Computed values

A15 Mo3Ge (Pm-3n), Mo migration by the interstitial mechanism, path: the easiest
functional: r2SCAN on a learned potential's paths
migration barrier: 0.56 eV